[transition-state theory on r2SCAN+rVV10 (no better than guessing on published processes)] pristine Cu(111) compared to a-SiO2 with a surface OH density of 4.1 per nm², initial uptake of (cyclopentadienyl)tris(dimethylamido)hafnium after the inhibitor bis(dimethylamino)dimethylsilane (100 Pa; a layer with a one-molecule gap in each cell wherever it stays), precursor at 10 Pa (remark: this method missed its lab check on sticking probabilities; first steps on ideal surfaces, not a film's selectivity; one patch of a glass that a learned potential made; the slab has a lower form; this approach missed its lab check on selectivity; uptake on Cu(111) may be too high; uptake on SiO2 may be too high): log10(R_Cu(111)/R_SiO2) for uptake at 150 °C = 0.1, log10(R_Cu(111)/R_SiO2) for uptake at 250 °C = 0.7, log10(R_Cu(111)/R_SiO2) for uptake at 350 °C = 1.0